{"compound": "rutile SnO2", "space_group": "P4_2/mnm, no. 136", "system": "O_{i} defect, charge +1, spin 1/2, about C1 symmetry, nucleus: Sn with 6 O at 1.96 to 2.11 Å, 2.11 Å from the atom with the most spin", "method": "hybrid DFT (HSE06)", "remark": "the isotropic part lacks core polarization", "tin-119 hyperfine tensor eigenvalue with the smallest absolute value [MHz]": 28.6, "¹¹⁹Sn HFC tensor principal value (second largest in magnitude) [MHz]": 36.3, "largest-magnitude principal value of the ¹¹⁹Sn hyperfine tensor [MHz]": 37.1}